With ωB97M-V//ωB97X-D3(BJ), we obtain for gas-phase negative ion formation via e⁻ + BOF<sub>2</sub> → BOF + F⁻ (remark: not checked against measurements) a thermochemical threshold energy at 0 K of -0.19 eV. Calculations on the gas-phase dissociative ionization e⁻ + GeMe3(NHMe) → GeMe2(NHMe) + CH3⁺ + 2 e⁻ with r2SCAN-D4//ωB97X-D3(BJ) (remark: not checked against measurements) yield a thermochemical threshold energy at 0 K of 13.14 eV. With B2GP-PLYP-D3(BJ)//ωB97X-D3(BJ), we obtain for the gas-phase dissociative electron attachment e⁻ + SnMe(OH) → SnMe⁻ + OH (remark: not checked against measurements) a thermochemical threshold energy at 0 K of 3.10 eV. Calculations on the ionizing electron–Ir(SiH<sub>3</sub>)(CO)<sub>3</sub> collision in the gas phase that yields the Ir(CO)<sub>3</sub> cation, a neutral SiH<sub>3</sub> fragment and 2 free electrons with B2GP-PLYP-D3(BJ)//ωB97X-D3(BJ) (remark: not checked against measurements) yield a thermochemical threshold energy at 0 K of 10.99 eV.